DFT results

* amorphous Ga-Zn oxide (Ga:Zn = 5:1), Ga atom (with a share of the trapped electrons; neighbours O at 1.92, 1.93 and 1.99 Å; nearest metal Ga at 2.53 Å; 1.47 Å from the defect) at an O vacancy (charge 0; the missing O was bonded to 3 Ga; nearest metals Ga at 1.5 Å, Ga at 1.6 Å, Ga at 2.3 Å, Ga at 3.4 Å and Ga at 3.4 Å): HSE06 on r2SCAN geometries (remark: such values missed their lab check; a learned potential made the glass) ⁷¹Ga C_Q 27.6 MHz, EFG asymmetry parameter η 0.78
* indium gallium oxide (amorphous, 1 In per 5 Ga), Ga atom (bonded to 4 O; 3.20 Å from the defect) at interstitial H (charge -1; as a hydroxyl; nearest metals Ga at 2.6 Å, Ga at 2.6 Å, Ga at 2.7 Å, Ga at 2.8 Å and Ga at 3.0 Å): LAK on r2SCAN geometries (remark: such values missed their lab check; a learned potential made the glass; metals trap two of the electrons, and in HSE06 such forms are almost never as stable as charge +1; includes a lasting rearrangement of the glass) ⁷¹Ga C_Q -16.3 MHz
* amorphous Ga-Zn oxide (Ga:Zn = 2:1), Ga atom (bonded to 4 O; 3.73 Å from the defect) at an O vacancy (charge 0; the missing O was bonded to 2 Ga and 1 Zn; nearest metals Ga at 1.4 Å, Ga at 1.6 Å, Zn at 2.4 Å, Ga at 3.1 Å and Ga at 3.3 Å): HSE06 on r2SCAN geometries (remark: such values missed their lab check; a learned potential made the glass) ⁷¹Ga C_Q 22.9 MHz